First-principles data

Crystal; Space group; Case; Theory; Remark; Result; experimental value
trigonal Sr2SbNbTe6; P-3m1; -; LAK; doubtful: it includes the strain energy of another functional's geometry; formation energy from the elements -0.51 eV atom⁻¹; -
trigonal MoRuN2; P3m1; -; PBE; -; calculated bandgap energy 0.00 eV; -
orthorhombic PdNiGeSi; Pmm2; -; PBE; -; "N(E) within ~0.2 eV of EF 0.314 states/eV per atom; average electron speed at the Fermi level 6.106 10⁵ m/s"; -
monoclinic LaTi2SbO6; Cm; -; SevenNet-l3i5 (machine-learned potential); -; cell volume per atom 13.0 A^3/atom; -
cubic perovskite TlNiF3; Pm-3m; -; RPBE; -; magnetization M 0.00 μ_B/atom; TlNiF3 (6H, P63/mmc): saturation moment per atom 0.084 μB (77 K)
rhombohedral AgCrTe2; R3m; biaxially strained by +1% in the (0001) plane; LDA (VWN); -; calculated bandgap energy 0.00 eV; -
Sr2ZrTiO6; P4/mmm; -; PBE; -; formation energy from the elements -3.17 eV atom⁻¹; -
tetragonal Au2Ga; I4/mmm; -; r2SCAN; -; "N(E) within ~0.2 eV of EF 0.294 states/eV per atom; average electron speed at the Fermi level 10.79 10⁵ m/s"; -
monoclinic ordered Sn0.125Si0.875; Cm; -; AM05; doubtful: the gap is so narrow that the bands may be crossed or inverted; calculated bandgap energy 0.10 eV; -
V2O5; -; isolated sheet, +3% uniaxial strain along the shortest lattice vector; r2SCAN; -; "strain-induced change in total energy 5.092 meV per atom; 2D uniaxial stress σ (positive in tension) 1.945 N/m"; -
tetragonal ordered Ge0.2Si0.8C; I-4m2; -; r2SCAN; -; cell volume per atom 10.7 A^3/atom; -
Ti3C2 MXene; P63/mmc; at 2 GPa; PBEsol; -; ΔV/V -1.286 %; -
orthorhombic NaLiCr2F8; Immm; biaxially strained by +0.8% in the (100) plane; PBEsol; doubtful; hole eff. mass (directional harmonic avg.) 6.075 mₑ; -
Na3NbSe4; I-43m; -; PBE; -; "hole eff. mass (directional harmonic avg.) 0.671 mₑ; elastic constant C11 35.72 GPa; elastic constant C12 12.02 GPa; elastic constant C44 -0.20 GPa"; -
orthorhombic WMo2Si6; C222; -; PBE; -; formation energy from the elements -0.40 eV atom⁻¹; -
monoclinic Sb2S3; C2/m; -; HSE06; -; calculated minimum direct band gap 1.761 eV; Sb2S3 (Pnma): smallest direct gap 1.72 eV (single crystal, direct, optical absorption)
monoclinic InGa5P3As3; Pm; -; MACE-MPA-0 (machine-learned potential); -; lowest q = 0 optical phonon frequency ν_opt (minus sign if imaginary) 56.00 1/cm; -
orthorhombic GaB3N2As2; Pmm2; at 4 gigapascals; rev-vdW-DF2; doubtful: the gap is so narrow that the bands may be inverted; CBM effective mass 0.43 mₑ; -
CuZn2O3; P63mc; -; PBE; -; formation energy from the elements -1.07 eV atom⁻¹; -
AgBiNb2O6; Pmm2; -; LAK; -; calculated bandgap energy 0.30 eV; -
tetragonal Na2PbNP; P4/mmm; -; PET-OMat-S (machine-learned potential); -; cell volume per atom 20.0 A^3/atom; -
fluorite MgF2; Fm-3m; -2% uniaxial strain along [110]; GW (G0W0@PBE); -; calculated bandgap energy 10.08 eV; unstrained MgF2 (P42/mnm): optical gap 11.8 eV (single crystal, approximate one-photon absorption edge)
La2Ti2O5Te; P4/mmm; -; PBEsol; -; N(E) within ~0.2 eV of EF 0.423 states/eV per atom; -
monoclinic PtNi5; C2/m; -; MACE-MPA-0 (machine-learned potential); -; "Voigt–Reuss–Hill shear modulus 90.77 GPa; E_VRH 239.1 GPa"; -
rhombohedral ordered Sc0.5Ga0.5N; R-3m; at 12 gigapascals; PBEsol; -; cell volume per atom 9.8 A^3/atom; -
rhombohedral YAlO3; R3m; -; vdW-DF; -; hole eff. mass (directional harmonic avg.) 2.124 mₑ; -
tetragonal LaYSc2O6; I-42m; biaxially strained by +1.5% in the (110) plane; PBEsol; -; "a-axis length 5.597 Å; unit-cell parameter c 8.131 Å; volumetric mass density 5.397 g/cm³; mean nearest-neighbour distance 2.128 Å; shortest center-to-vertex distance in the O coordination polyhedron 2.032 Å; distance from oxygen to the furthest atom in its first coordination sphere 2.102 Å"; -
rhombohedral ScLuO3; R32; -; PBE; -; formation energy from the elements -3.49 eV atom⁻¹; -
B2 RuAl; Pm-3m; lattice parameters set to RuGa values; PET-MAD-S 1.6 (machine-learned potential); without LO-TO splitting; highest-frequency Γ mode without LO–TO splitting 308 1/cm; -
rhombohedral ordered ZnS0.5Se0.5; R3m; at 3 gigapascals; PBE+D3; -; calculated bandgap energy 1.70 eV; -
rhombohedral Li2VOsO6; R3; -; PBEsol; doubtful: it includes the strain energy of another functional's geometry; formation energy from the elements -1.88 eV atom⁻¹; -
monoclinic Y3Sc2InN6; P2/m; -; PET-OMat-S (machine-learned potential); -; lowest q = 0 optical phonon frequency ν_opt (minus sign if imaginary) 56.80 1/cm; -